DFT results

HSE06 predicts that MnGe₄S₅ (I4) (remark: not the ground state) has a total magnetic moment per atom of 0.50 μB/atom. PET-OMat-S (machine-learned potential) predicts that GaVO₄ (gallium vanadate) (Pnc2) has an incompressibility of 175 GPa. r2SCAN predicts that Hf₂TiSiO₈ (Cmm2) has a volume per atom of 10.7 A^3/atom. PET-OMat-S (machine-learned potential) predicts that Cd₃GeTe₄ (Pm3̄m) has a volume per atom of 28.4 A^3/atom. LDA predicts that Ni₂GaS₄ (Fd3̄m) has a formation enthalpy of -0.58 eV atom⁻¹. PBEsol gives Sc2IrCo (Fm-3m) a density of states within about 0.4 eV of the Fermi energy of 0.408 states/eV per atom, a spin polarization near EF of 14.65 %, a maximum local spin moment of 0.460 μ_B and an energy difference ΔE with respect to the P4/mmm arrangement having 67% dissimilar-atom pairs of -15.97 meV per atom. HSE06+D3 predicts that C₄H₆O₂S₂ (P1̄) (at 1.5 GPa) has a theoretical band gap of 3.74 eV. HISS gives Ca4Ni4Ga (C2/m) a theoretical band gap of 0.00 eV.